{"compound": "a-In–Ga–Zn–O with cation ratio In:Ga:Zn = 1:4:1", "system": "O atom (bonded to 1 In and 2 Ga; 2.94 Å from the defect) at an O vacancy (charge 0; the missing O was bonded to 1 In and 2 Ga; nearest metals Ga at 1.3 Å, Ga at 1.6 Å, In at 2.2 Å, In at 3.4 Å and Ga at 3.4 Å)", "method": "LAK on r²SCAN geometries", "remark": "such values missed their lab check; a learned potential made the glass", "quadrupole coupling C_Q of ¹⁷O [MHz]": 3.96}
{"compound": "amorphous In-Ga-Zn oxide (In:Ga:Zn = 1:3:6)", "system": "O atom (neighbours Zn at 1.91 Å (which has 4 O), Zn at 1.92 Å (4 O), Zn at 2.02 Å (4 O), Zn at 2.16 Å (4 O); 2.51 Å from the defect) at an O vacancy holding two H (charge 0; as two H on metals; the missing O was bonded to 1 Ga and 3 Zn; nearest metals Ga at 1.9 Å, Zn at 2.0 Å, Zn at 2.0 Å, Zn at 2.3 Å and Ga at 3.4 Å)", "method": "LAK on r²SCAN geometries", "remark": "such values missed their lab check; a learned potential made the glass; the sign means little, as η is near 1", "quadrupole coupling C_Q of ¹⁷O [MHz]": -2.44, "field-gradient asymmetry η": 0.91}
{"compound": "amorphous In-Ga-Zn oxide (In:Ga:Zn = 3:2:1)", "system": "O atom (bonded to 2 In and 1 Ga; 3.30 Å from the defect) at interstitial H (charge +1; as a hydroxyl; nearest metals In at 2.4 Å, In at 2.6 Å, Ga at 2.6 Å, Ga at 2.6 Å and Zn at 2.7 Å)", "method": "HSE06 on r²SCAN geometries", "remark": "such values missed their lab check; a learned potential made the glass", "quadrupole coupling C_Q of ¹⁷O [MHz]": 5.05}
{"compound": "amorphous InGaZnO4 of low density (4.75 g/cm³)", "system": "O atom (bonded to 1 In, 1 Ga and 2 Zn at 1.85 to 2.20 Å), defect-free, quenched sample 5", "method": "LAK on r²SCAN geometries", "remark": "such values missed their lab check; a learned potential made the glass", "quadrupole coupling C_Q of ¹⁷O [MHz]": -2.62}
{"compound": "amorphous InZnO_x (In/Zn = 1/2)", "system": "O atom (bonded to 1 In and 3 Zn; 3.41 Å from the defect) at interstitial H (charge +1; as a hydroxyl; nearest metals Zn at 2.4 Å, Zn at 2.6 Å, Zn at 2.6 Å, In at 2.7 Å and Zn at 2.8 Å)", "method": "HSE06 on r²SCAN geometries", "remark": "such values missed their lab check; a learned potential made the glass", "quadrupole coupling C_Q of ¹⁷O [MHz]": -1.41}
{"compound": "a-In–Ga–Zn–O with cation ratio In:Ga:Zn = 2:2:1", "system": "O atom (bonded to 2 In and 1 Ga; 2.68 Å from the defect) at interstitial H (charge -1; as H on metal; nearest metals Ga at 1.5 Å, Ga at 2.5 Å, In at 2.6 Å, In at 3.0 Å and In at 3.1 Å)", "method": "r2SCAN", "remark": "such values missed their lab check; a learned potential made the glass; usually not the lowest form at this charge; includes a lasting rearrangement of the glass", "quadrupole coupling C_Q of ¹⁷O [MHz]": 5.04, "field-gradient asymmetry η": 0.46}
{"compound": "a-In–Ga–Zn–O with cation ratio In:Ga:Zn = 2:1:1", "system": "O atom (bonded to 2 In, 1 Ga and 1 Zn; 2.60 Å from the defect) at an O vacancy (charge +2; the missing O was bonded to 1 In, 1 Ga and 1 Zn; nearest metals Ga at 2.1 Å, Zn at 2.1 Å, In at 2.3 Å, In at 3.7 Å and In at 3.8 Å)", "method": "LAK on r²SCAN geometries", "remark": "such values missed their lab check; a learned potential made the glass", "quadrupole coupling C_Q of ¹⁷O [MHz]": 3.63}
{"compound": "amorphous InZnO_x (In/Zn = 5/1)", "system": "O atom (bonded to 3 In and 1 Zn; 3.97 Å from the defect) at an O vacancy holding one H (charge -1; as H on metal; the missing O was bonded to 3 In; nearest metals In at 1.9 Å, In at 2.0 Å, In at 2.4 Å, In at 2.7 Å and Zn at 4.0 Å)", "method": "r2SCAN", "remark": "such values missed their lab check; a learned potential made the glass; the structure isn't a minimum in HSE06; it may ionize in a larger cell; metals trap two of the electrons, and in HSE06 such forms are almost never as stable as charge +1; the sign means little, as η is near 1", "quadrupole coupling C_Q of ¹⁷O [MHz]": -1.72, "field-gradient asymmetry η": 0.94}
{"compound": "amorphous InGaO_x (In/Ga = 1/1)", "system": "O atom (neighbours Ga at 1.84 Å (which has 4 O), Ga at 1.92 Å (4 O), In at 2.25 Å (6 O); 2.44 Å from the defect) at interstitial H (charge -1; as H on metal; nearest metals Ga at 1.6 Å, Ga at 2.5 Å, Ga at 2.5 Å, In at 2.9 Å and Ga at 3.2 Å)", "method": "LAK on r²SCAN geometries", "remark": "such values missed their lab check; a learned potential made the glass; usually not the lowest form at this charge", "quadrupole coupling C_Q of ¹⁷O [MHz]": 3.57, "field-gradient asymmetry η": 0.60}
{"compound": "a-In–Ga–Zn–O with cation ratio In:Ga:Zn = 1:2:1", "system": "O atom (bonded to 1 In, 1 Ga and 2 Zn; 2.73 Å from the defect) at an O vacancy holding one H (charge -1; as H on metal; the missing O was bonded to 1 In, 2 Ga and 1 Zn; nearest metals Ga at 1.8 Å, In at 2.0 Å, In at 2.2 Å, Zn at 2.5 Å and In at 3.2 Å)", "method": "HSE06 on r²SCAN geometries", "remark": "such values missed their lab check; a learned potential made the glass; the structure isn't a minimum in HSE06; metals trap two of the electrons, and in HSE06 such forms are almost never as stable as charge +1", "quadrupole coupling C_Q of ¹⁷O [MHz]": -2.22}
{"compound": "a-In2O3", "system": "O atom (bonded to 3 In; 1.42 Å from the defect) at interstitial H (charge +1; as a hydroxyl; nearest metals In at 2.5 Å, In at 2.6 Å, In at 2.7 Å, In at 2.7 Å and In at 2.7 Å)", "method": "LAK on r²SCAN geometries", "remark": "such values missed their lab check; a learned potential made the glass", "quadrupole coupling C_Q of ¹⁷O [MHz]": 2.74}
{"compound": "a-Ga2O3", "system": "O atom (bonded to 3 Ga; 2.16 Å from the defect) at an O vacancy holding one H (charge +1; as H on metal; the missing O was bonded to 3 Ga; nearest metals Ga at 1.8 Å, Ga at 2.0 Å, Ga at 2.3 Å, Ga at 3.1 Å and Ga at 3.2 Å)", "method": "LAK on r²SCAN geometries", "remark": "such values missed their lab check; a learned potential made the glass", "quadrupole coupling C_Q of ¹⁷O [MHz]": 4.93}